Calculated properties

ordered AgBS0.5Se1.5(100) [C2, #5] (4.5 Å thick layer) was studied in HSE, where its surface energy γ equals 0.6 J m-2.
A neutral La vacancy defect in AuLaOS [Cmme, #67] (relative to the pure elements, supercell of 32 atoms) was studied in MS0 (remark: doubtful: it includes the strain energy of another functional's geometry), where its defect formation enthalpy ΔHf equals 9.8 eV.
Within r²SCAN+rVV10, a two-dimensional crystal of CdBr2 [R-3m, #166] (3-layer slab) is found to have a cleavage energy of 0.2 J m-2.
Within mBEEF, SnNi2Sb(100) [Pbcm, #57] (7.9 Å thick layer) is found to have a N(E) within ~0.2 eV of EF of 0.678 states/eV per atom.
AgAu8Pd2 [C2/m, #12] was studied in PET-OMat-S (machine-learned potential), where its shear modulus (VRH average) equals 23.14 GPa, its Hill Young's modulus EH equals 65.69 GPa, its Voigt-Reuss-Hill Poisson ratio ν_VRH equals 0.419, its longitudinal sound speed in the polycrystalline material equals 3.177 km s⁻¹, its transverse acoustic velocity vT in polycrystalline form equals 1.185 km s⁻¹ and its Debye temperature from elastic wave velocities equals 154.6 K.
CdSb2(0001) [P-3m1, #164] (11.0 Å thick layer) was studied in GGA-PBEsol, where its N(E) within ~0.2 eV of EF equals 0.738 states/eV per atom.
A neutral Zn antisite on the Cu site (next to 10 Cu and 2 Zn) in ZnCu7 [Fm-3m, #225] (32-atom host supercell) was studied in HSE03, where its N(E) within ~0.4 eV of EF equals 0.225 states/eV per atom.
ordered In0.8Ga0.2As0.2Sb0.8 [I-4m2, #119] was studied in GGA-PBEsol, where its cell volume per atom equals 32 Å^3/atom.
A neutral Hg antisite on the Mg site in ordered Mg0.25Cd0.5Hg0.25Te [I-42m, #121] (40-atom host supercell) was studied in TASK, where its computed max. energy gap near EF equals 1.546 eV and its computed gap between the highest occupied and lowest unoccupied levels equals 1.546 eV.
NiPtHf2Si2 [R3m, #160] was studied in HISS (remark: doubtful), where its CBM effective mass equals 0.92 m0.
ordered In0.2Ga0.2Al0.6P(11-20) [R3m, #160] (7.8 Å thick layer) was studied in LAK (remark: doubtful: it includes the strain energy of another functional's geometry), where its surface energy γ equals 0.9 J m-2.
Within r²SCAN, Ti3FeRu5Si3 [Imm2] is found to have a density ρ of 8.435 g/cm³, a mean distance to the closest neighbouring atom of 2.536 angstrom, a cell length a of 4.183 angstrom, a b lattice parameter of 12.55 angstrom, a lattice parameter c of 5.919 angstrom and an average nearest-neighbor distance around Fe (CN = 8) of 2.534 angstrom.
K2FeGeTe4 [I-42m] was studied in HISS (remark: doubtful: the cell isn't fully relaxed), where its computed max. energy gap near EF equals 1.449 eV, its computed gap between the highest occupied and lowest unoccupied levels equals 1.449 eV and its maximum local spin moment equals 3.718 μB.
Ni6Hf5Mg [Immm, #71] was studied in r²SCAN, where its enthalpy of formation equals -0.4 eV/atom.
Within GGA-PBEsol, GaIrYLa(010) [Amm2, #38] (8.3 Å thick layer) is found to have a surface energy γ of 1.0 J m-2.
Within HSE12s, AlAuNb(11-20) [P-6m2, #187] (8.7 Å thick layer) (remark: doubtful: the smearing may have much effect on the result) is found to have a WF of 4.7 eV.